Calculated properties

a free-standing (111) film of 5 cation layers cut from monoclinic (P21/c) ZrO2, with 2 H2O taken up on each face per 49 Å² cell
functional: r²SCAN+rVV10
remark: not checked against measurements
effective coordination number in cation layer 1 from the surface, averaged over both faces: 6.3
effective coordination number in cation layer 2 from the surface, averaged over both faces: 6.6
effective coordination number in cation layer 3 from the surface, averaged over both faces: 6.7

free-standing (1̄11) slab of monoclinic (P21/c) HfO₂ with 5 cation layers, H₂O uptake: 1 per 44 Å² per face
functional: r²SCAN+rVV10
remark: not checked against measurements
effective coordination number in cation layer 1 from the surface, averaged over both faces: 6.5
effective coordination number in cation layer 2 from the surface, averaged over both faces: 6.8
effective coordination number in cation layer 3 from the surface, averaged over both faces: 6.7